cubic Si in Fd-3m, no. 227, sodium interstitial at the 30° Shockley partial, Burgers vector 1/6⟨112⟩, line along ⟨110⟩, glide plane (111), core structure: glide set, with its core atoms paired along the line, one defect per 15.4 Å of line by DFT (r2SCAN) (remark: this method missed its lab check) → defect–dislocation binding energy at E_F = E_V + 0.14 eV, positive for attraction 1.76 eV, defect–dislocation binding energy at E_F = E_V + 0.73 eV, positive for attraction 1.76 eV